Ge(111), each top Ge atom capped by one H, after adsorption of 2.4 HCl nm⁻², removal of one surface atom as GeH3(g), 1.25 nm² supercell | r2SCAN+rVV10 (remark: not checked against measurements; a rebuilt layer, which a real surface needn't reach; an upper bound) | removal energy at the easiest site found, with any ligands taken from the surface 3.10 eV